At the Boltzmann equation in r²SCAN level, ordered Sr$_{0.25}$Ca$_{0.75}$O (Cmmm, #65) (temperature: 600) shows a mean lattice thermal conductivity in r2SCAN at 600 K of 4.37 W/(m K), a lattice thermal conductivity in its worst direction at 600 K by the Boltzmann equation in r2SCAN of 3.93 W/(m K), a ratio of the best direction's lattice thermal conductivity to the worst's at 600 K by the Boltzmann equation in r2SCAN of 1.22, a mean width of the phonons, as a share of their frequency, at 600 K by the Boltzmann equation in r2SCAN of 6.37 % and a share of the lattice thermal conductivity that is tunnelling between modes at 600 K by the Boltzmann equation in r2SCAN of 11.19 %.